First-principles data

Compound & Symmetry & System & Method & Remark & Result \\
\hline
Na2PbMnCl6 & R3 & neutral Cl interstitial, 30-atom cell & r²SCAN & - & net spin magnetisation per cell 14 Bohr magnetons; maximum local spin moment 4.539 Bohr magnetons \\
Cd2Zn2S3Se & R3m & Sb substituting for Cd (site 1 of 2), 1 in 8 & r²SCAN & - & net spin magnetisation per cell 0.926 Bohr magnetons; maximum local spin moment 0.285 Bohr magnetons \\
B-V2O5 & C2/c & N substituting for O (site 1 of 3), 10% N & r2SCAN+rVV10 & - & net spin magnetisation per cell 1 Bohr magnetons; maximum local spin moment 0.639 Bohr magnetons \\
Ba$_2$ZrTiO$_6$ & Fm$\bar{3}$m & La$_\text{Zr}$, 1 out of 4 & HSE06 & doubtful & net spin magnetisation per cell 1 Bohr magnetons \\